BaAuSbSe3 (P21/m, #11), Sb-site Cd (Cd_Sb), 1 out of 4; rMS-RPBEl; electronic density of states near the Fermi level (within about 0.4 eV): 0.108 states/eV per atom
Nb6InS8 (P3), neutral S vacancy (site 2 of 4), 30-atom cell; DFT (PBEsol); electronic density of states near the Fermi level (within about 0.4 eV): 0.352 states/eV per atom
auricupride (AuCu3), Au-site W (W_Au), 1 out of 8; r2SCAN meta-GGA; electronic density of states near the Fermi level (within about 0.4 eV): 0.368 states/eV per atom
Zr-Bi compound ZrBi (P213, #198); DFT (PBEsol); electronic density of states near the Fermi level (within about 0.4 eV): 0.498 states/eV per atom; isotropic shear modulus μ (Hill approximation): 53.75 GPa; VRH Young's modulus: 137.1 GPa; C11: 198.0 GPa; C12: 53.46 GPa; C44: 44.02 GPa
Zr-Cu-Al compound ZrCuAl2 (P4/mmm, #123), Al-site Ga (Ga_Al), 1 out of 16; r2SCAN+D3(BJ)-ATM; electronic density of states near the Fermi level (within about 0.4 eV): 0.375 states/eV per atom
InGa5Sb3Bi2As (Pmm2, #25); DFT-LDA; electronic density of states near the Fermi level (within about 0.4 eV): 0.074 states/eV per atom
hafnium titanium germanide (Hf2TiGe2) (P4/mbm, #127), neutral interstitial C atom (C_i), 30-atom simulation cell; optB88-vdW; electronic density of states near the Fermi level (within about 0.4 eV): 0.667 states/eV per atom
Hf5C3Sn2 (C2/m), neutral Hf vacancy (site 3 of 3), 30-atom cell; r2SCAN+SOC; electronic density of states near the Fermi level (within about 0.4 eV): 0.288 states/eV per atom
vanadium selenide (V2Se3) (C2/m, #12); r2SCAN+D3(BJ); electronic density of states near the Fermi level (within about 0.4 eV): 0.463 states/eV per atom
Ti4WIn3 (P4/mmm), neutral In vacancy (13-fold site), 32-atom cell; r2SCAN meta-GGA; electronic density of states near the Fermi level (within about 0.4 eV): 0.729 states/eV per atom
Ag-Cu compound Ag2Cu (P-3m1, #164), Ag-site Li (Li_Ag) (site 1 of 3), 1 out of 24; DFT (PBEsol); electronic density of states near the Fermi level (within about 0.4 eV): 0.281 states/eV per atom
La2BiO2 (I4/mmm), Ta substituting for Bi, 1 in 5; r2SCAN meta-GGA; electronic density of states near the Fermi level (within about 0.4 eV): 0.344 states/eV per atom